crystal	space group	functional	result
cubic intermetallic TcBe22	Fd-3m	r2SCAN	unscreened plasma energy of the conduction electrons 3.70 eV; solar absorptivity of the opaque material 44 %; luminous transmittance of a 10 nm thick film 19 %; mean interband ε″ (800–2500 nm) 32
orthorhombic intermetallic AgAu5Zn2	Pbam	r2SCAN	imaginary part of the interband dielectric function at 3 eV 10; imaginary part of the interband dielectric function at 5 eV 4.3